Ga3 N1 P1 Sb1 (11-20) [P3m1], 7.5 Å film by LDA (remark: doubtful: it includes the strain energy of another functional's geometry) => surface energy σ 0.3 J/m^2
F6 Pd1 Zn1 (11-20) [R-3], 5.0 Å film by HISS => calculated energy gap 4.5 eV
Ca1 Mg1 O6 Ti2 [R3], substitutional Cu on the Mg site, 1 in 4 by PBEsol+U => calculated widest gap in the density of states around EF 2.849 eV, calculated energy separation between the highest filled and lowest empty states 0.000 eV
O12 W4 Y1 [I4/mmm], neutral native Y interstitial, 34-atom cell, from the pure elements by PET-OMAD-S (machine-learned potential) => formation enthalpy -3.5 eV
Sc2RhZn [Fm-3m] by r2SCAN+rVV10 => formation energy per atom -0.7 eV/atom
Co7Si [Fm-3m], Ge substituting for Si, 1 in 4 by PBEsol => energy of substitution 0.9 eV
Li1 O3 Ru1 (001) [P21/m], 21.3 Å film by r2SCAN+rVV10 => electron work function 6.0 eV
wurtz-stannite AgCd2GaS4, substitutional Ge on the S site (site 1 of 3), 1 in 16 by RS-DDH => calculated energy separation between the highest filled and lowest empty states 1.270 eV
Bi1 La1 O6 Sc2 [Pmm2], substitutional Sb on the Bi site, 1 in 4 by PBEsol => energy of substitution -0.2 eV
C1 N6 Ti7 [C2/m], neutral Ti-site vacancy (site 4 of 4), 42-atom cell by MS0 => DOS within ~0.4 eV of EF 0.318 states/eV per atom
MgLa2Zn4Si3 [C222], Al substituting for Si (4-fold site), 1 in 9 by PBEsol => DOS within ~0.4 eV of EF 0.306 states/eV per atom
C2 Mo2 Nb1 W1 (001) [P21], 12.1 Å film by r2SCAN+D3(BJ) (remark: doubtful: it includes the strain energy of another functional's geometry) => surface energy σ 3.8 J/m^2
VMoMn4 [F-43m], neutral Mo vacancy, 24-atom cell, from the pure elements by r2SCAN => formation enthalpy 3.6 eV
CaMgCu [P4/nmm], (100) surface, 16.9 Å film by HSE06 => DOS within ~0.2 eV of EF 0.546 states/eV per atom
Ir2 La3 Pt1 Sn3 [P-62m] by r2SCAN+SOC => DOS within ~0.2 eV of EF 0.454 states/eV per atom
Hf1 S6 Ta1 Zr1 [P312], atomically thin sheet, 2 layers by r2SCAN+SOC => electron work function 5.3 eV
Ga1 In4 Te5 (001) [Immm], 10.8 Å film by HISS (remark: doubtful: it includes the strain energy of another functional's geometry) => surface energy σ 0.3 J/m^2
Ag1 Ga1 Mg2 S4 [I-42m] by RS-DDH => strong-absorption edge at α = 10 × 10⁴ cm⁻¹ 4.482 eV, power reflection coefficient at 589 nm 14.20 %, real part of the complex refractive index at 589 nm 2.209, imaginary refractive index (589 nm) 0.000, real part of the complex refractive index at 193 nm 2.648, imaginary refractive index (193 nm) 0.847
P2 Y1 Zr1 [R-3m], neutral native P interstitial, 28-atom cell, from the pure elements by HSE06 (remark: doubtful: it includes the strain energy of another functional's geometry) => formation enthalpy 3.5 eV
CuZn2AlTe4 [I-42m], Pb substituting for Al, 1 in 5 by SOGGA (remark: doubtful: it includes the strain energy of another functional's geometry) => energy of substitution 1.4 eV
Al9 Mo1 Ti1 W1 [Fmm2], substitutional Si on the Al site (next to 8 Al, 1 Mo, 1 Ti and 2 W), 1 in 27 by HSE06 => energy of substitution 0.7 eV
Mn1 Mo1 V2 (110) [F-43m], 4.2 Å film by WC => electron work function 4.2 eV
Al1 Co1 Pu1 [P-62m], substitutional W on the Pu site, 1 in 9 by r2SCAN (remark: doubtful) => DOS within ~0.4 eV of EF 1.130 states/eV per atom, electron spin polarization in an energy window around EF 47.09 %, M_tot per cell 33.98 μ_B, maximum local spin moment 4.934 μ_B
Mo1 S3 Se1 Ta1 [P3m1], substitutional As on the Se site (next to 3 Ta), 1 in 6 by r2SCAN+D3(BJ)-ATM => energy of substitution 1.8 eV